DFT results

Q: What does HSE06@PBE give for LaYO3 (space group P3m1)?
A: The theoretical energy band gap is 5.86 eV.

Task: estimate the HSE06@PBE result for α-Ga2O3 (P = 12 GPa).
Answer: theoretical energy band gap 5.00 eV
Experiment gives Ga2O3 (α, corundum, R-3c) at ambient pressure a band gap of 5.1 eV.